Simulation summary

hybrid DFT (HSE06) gives Ga_{i} diffusion in zinc blende ZnSe in F-43m, No. 216 (charge state +1) a 3D migration energy barrier Em of 0.78 eV.

RPA+ on HSE06's orbitals predicts that Cl_{i} diffusion in 4H-silicon carbide (charge state +1) (remark: this method missed its lab check) has an activation energy for migration in the (0 0 1) plane of 2.06 eV.

RPA+ on r2SCAN's orbitals predicts that As migration by the interstitial mechanism in HfO2 (monoclinic, charge +3) (remark: this method missed its lab check) has an Em along [1 0 1] of 3.45 eV.

r2SCAN on a learned potential's paths predicts that Ca migration by the vacancy mechanism in CaSnO3 in Pnma (charge: 2, path: the easiest) has a diffusion energy barrier of 2.99 eV.

CCSD(T) embedded in RPA+ gives Ti_{i} diffusion in bixbyite yttria (charge state +4) (remark: r2SCAN's barrier changed by -0.51 eV from the smaller supercell to the larger, so it may not be converged in the cell's size; r2SCAN's value in the smaller cell, where this and the later corrections are taken, differs from the larger cell's by 0.52 eV; this method missed its lab check) an energy barrier for migration in three dimensions of 1.83 eV.

hybrid DFT (HSE06) gives Zn-vacancy-assisted migration of Zn-site Sc in wurtzite zinc(II) oxide (charge state -1) (remark: this method missed its lab check) an activation energy for migration in the (0 0 1) plane of 1.26 eV.

hybrid DFT (HSE06) predicts that Cu migration by the interstitial mechanism in SnO2 in P42/mnm (rutile, charge +1) has an Em along [0 0 1] of 0.03 eV.

r2SCAN on a learned potential's paths gives Ta_{i} diffusion in beta-Ta3Ge (path: the easiest) a diffusion energy barrier of 0.51 eV.

DFT (r2SCAN) gives Al-vacancy-assisted migration of Al-site Fe in zinc blende aluminum arsenide in F-43m, No. 216 (charge state -3, unpaired electrons: 5) a 3D migration energy barrier Em of 1.64 eV and a highest saddle-point energy for solute jumps of 0.96 eV.

DFT (r2SCAN) gives Zr_{i} diffusion in orthorhombic yttrium trifluoride in Pnma, No. 62 (charge state +2, unpaired electrons: 2) (remark: If the spin changes on the way, to 0 unpaired electrons, the barrier in r2SCAN could be as low as 1.15 eV, or lower if opposite spins part; If the spin changes on the way, to 0 unpaired electrons, the barrier in HSE06 could be as low as 1.09 eV, or lower if opposite spins part) an Em along [0 1 0] of 1.36 eV and an activation barrier for 3D migration (upper bound) of 1.80 eV.

HSE06 on a learned potential's paths predicts that Zn migration by the interstitial mechanism in Zn2SnO4 in P4122 (charge: 2, path: the easiest) has a diffusion energy barrier of 0.40 eV.

RPA+ on r2SCAN's orbitals gives In-vacancy-assisted migration of In-site Ca in bixbyite indium(III) oxide (charge state -4) (remark: The guest and the vacancy have formal charges of one sign, so they may repel, and be kept together only by the definition; this method missed its lab check) an energy barrier for migration in three dimensions of 2.14 eV.

DFT (r2SCAN) gives W_{i} diffusion in zinc blende boron arsenide (charge state 0) (remark: In r2SCAN the search met a form with two or more host atoms on other elements' sites, 2.8 eV under the path's top; this method missed its lab check) an energy barrier for migration in three dimensions of 3.42 eV.

r2SCAN on a learned potential's paths predicts that Mg_{i} diffusion in magnesium germanium phosphide in I-42d, No. 122 (ion charge: 2, path: the easiest) has a diffusion energy barrier of 0.52 eV.

DFT (r2SCAN) gives Pt_{i} diffusion in zinc blende ZnS (charge state 0) (remark: this method missed its lab check) an energy barrier for migration in three dimensions of 1.05 eV.

DFT (r2SCAN) gives Au_{i} diffusion in bulk 2H-tungsten disulphide (charge state +1) (remark: r2SCAN's barrier changed by -0.10 eV from the smaller supercell to the larger, so it may not be converged in the cell's size; this method missed its lab check) an activation energy for migration in the (0 0 1) plane of 0.29 eV.

hybrid DFT (HSE06) predicts that Pd_{i} diffusion in anatase titania in I41/amd, No. 141 (charge state +2) has a 3D migration energy barrier Em of 1.43 eV.

hybrid DFT (HSE06) predicts that H_{i} diffusion in zinc blende gallium(III) arsenide in F-43m, No. 216 (charge state +1) has a 3D migration energy barrier Em of 0.69 eV.

RPA+ on HSE06's orbitals predicts that Ni migration by the interstitial mechanism in Al2O3 (corundum, charge 0) (remark: this method missed its lab check) has an energy barrier for migration in three dimensions of 1.63 eV.

r2SCAN on a learned potential's paths predicts that migration of the Y vacancy in scheelite-type yttrium orthovanadate in I41/a, No. 88 (ion charge: 3, path: the easiest) has a diffusion energy barrier of 2.89 eV.

RPA+ on r2SCAN's orbitals gives In_{i} diffusion in wurtzite aluminum nitride (charge state +1) (remark: r2SCAN's barrier changed by +0.47 eV from the smaller supercell to the larger, so it may not be converged in the cell's size; this method missed its lab check) an activation energy for migration in the (0 0 1) plane of 0.50 eV.

DFT (r2SCAN) predicts that K_{i} diffusion in bulk 2H-molybdenum disulphide in P63/mmc, No. 194 (charge state +1) (remark: r2SCAN's barrier changed by -0.35 eV from the smaller supercell to the larger, so it may not be converged in the cell's size) has a (0 0 1) in-plane migration barrier of 1.37 eV.

r2SCAN on a learned potential's paths gives migration of the vanadium vacancy in A15 V3Au in Pm-3n, No. 223 (path: the easiest) a diffusion energy barrier of 0.99 eV.

hybrid DFT (HSE06) predicts that Ga migration by the interstitial mechanism in La2O3 in P-3m1 (hexagonal, charge +1) has a (0 0 1) in-plane migration barrier of 1.55 eV.

DFT (r2SCAN) gives Ar_{i} diffusion in rhombohedral LAO in R-3c, No. 167 (charge state 0) a 3D migration energy barrier Em of 0.98 eV.

RPA+ on HSE06's orbitals predicts that F migration by the vacancy mechanism in Ga2O3 (β-phase, on O's site, paired with a vacancy of O, charge +3) (remark: The guest and the vacancy have formal charges of one sign, so they may repel, and be kept together only by the definition; this method missed its lab check) has an Em along [0 1 0] of 1.35 eV.

CCSD(T) embedded in RPA+ predicts that F_{i} diffusion in α-quartz silicon dioxide (charge state -1) (remark: this method missed its lab check) has an Em along [0 0 1] of 0.28 eV.

r2SCAN on a learned potential's paths gives migration of the S vacancy in zinc blende beryllium sulphide in F-43m, No. 216 (ion charge: -2, path: the easiest) a diffusion energy barrier of 2.43 eV.

DFT (r2SCAN) predicts that C migration by the vacancy mechanism in BN (zinc-blende, on N's site, paired with a vacancy of N, charge 0) (remark: this method missed its lab check) has an energy barrier for migration in three dimensions of 7.31 eV.

hybrid DFT (HSE06) predicts that F migration by the interstitial mechanism in ZrSiO4 (zircon-type, charge +1) (remark: At the highest saddle the closed shell isn't the lowest electronic state; this method missed its lab check) has an Em along [0 1 0] of 2.33 eV.

HSE06 on a learned potential's paths predicts that migration of the Cl vacancy in CaBiO2Cl in P21/m, No. 11 (ion charge: -1, path: the easiest) has a diffusion energy barrier of 0.23 eV.

DFT (r2SCAN) predicts that La_{i} diffusion in monoclinic zirconium dioxide (charge state +3) (remark: this method missed its lab check) has an Em along [1 -1 0] of 1.94 eV.